## wurtz-stannite Li2CdSiS4
a fit to the RPA's screening (on r2SCAN's bands) results
screening parameter: 1.23 Å⁻¹

## tetragonal KNiAs (space group #129)
r2SCAN+rVV10, from the Fermi surface results
average plasma frequency: 3.95 eV

## hexagonal actinium fluoride (AcF3) (space group #194)
r2SCAN+rVV10 results
V/N: 15 Å³/atom

## rhombohedral tricalcium tungstate (Ca3WO6) (space group #146)
DFT-PBEsol results
formation energy per atom: -2.9 eV/atom
experiment: Ca3WO6 (P21/c): formation enthalpy -2933 kJ/mol, or -3.0399 eV/atom (298 K)

## Ag2ZnCl4 (space group Pmn21)
r2SCAN+rVV10 results
formation energy per atom: -1.0 eV/atom

## orthorhombic Sr(OCN)2 (space group #43)
DFT-HSE06 results
calculated energy gap: 6.6 eV

## rhombohedral antimony(III) oxyfluoride (SbOF) (space group #146)
the Bethe-Salpeter equation (on r2SCAN's bands) results
BSE-calculated electron–hole binding energy of the lowest-lying spin-singlet exciton: 0.694 eV
splitting between the lowest singlet and the lowest bright exciton: 0.000 meV
first bright exciton's total oscillator strength: 3.95 per nm³
polarization-maximized oscillator strength of the lowest bright excitonic transition: 5.9 per nm³
singlet–triplet energy gap ΔEST: 639.5 meV

## orthorhombic Ti4NiH5 (space group #36)
DFT-r2SCAN results
total magnetic moment per atom: 0.0 μB per atom

## anti-NiAs-type MoH
DFT-r2SCAN results
crystallographic density Dx: 9.24 g/cm^3
formation energy ΔEcp relative to the most competing phases: 6 meV per atom
total density of states (TDOS) at EF: 0.36 per eV per atom

## rhombohedral KPt2Se3 (space group #166), temperature: 300
Boltzmann equation in PET-MAD, on a structure that the potential relaxed and DFT didn't results
relative coherence contribution to the lattice thermal conductivity at 300 K (BTE, machine-learned potential): 5 %
four-phonon scattering fraction for heat-carrying phonons at 300 K (BTE, MLIP): 8 %
phonon MFP at 50% of cumulative κL at 300 K from the Boltzmann transport equation with an MLIP: 34.1 nm

## monoclinic LiCuO2 (space group #12)
r2SCAN+rVV10 results
formation energy per atom: -1.3 eV/atom

## trigonal K2PtAs2S6 (space group #147)
DFT-r2SCAN results
formation energy per atom: -0.7 eV/atom

## tetragonal aluminum thiophosphate (AlPS4) (space group #112)
DFT-r2SCAN results
remark: without LO-TO splitting
highest Γ-point phonon frequency: 595 cm⁻¹

## Ca(N3)2 (space group Fddd)
DFT-r2SCAN results
εs: 7

## orthorhombic YAlSi (space group #63)
DFT-r2SCAN results
room-temperature resistivity: 16 μΩ-cm

## LiBH4 (space group P213)
a learned potential, harmonic, on a structure that the potential relaxed and DFT didn't results
lowest Γ-point optical phonon frequency from a machine-learned potential (negative if imaginary): -4 cm⁻¹
ω_max(Γ) (MLIP, no LO-TO splitting): 2502 cm⁻¹
phonon ω_min over cell-doubling q (ML potential, < 0 if imaginary): 65 cm⁻¹
highest phonon wavenumber calculated with a machine-learning force field: 2504 cm⁻¹